DFT results

When ZnLiPTe4 (I-4) is calculated with DFT-PBEsol, the electron effective mass is 0.67 mₑ.
When a sheet of 4H-GaSe (1L nanosheet) is calculated with PBE+D4, the electron effective mass is 0.16 mₑ.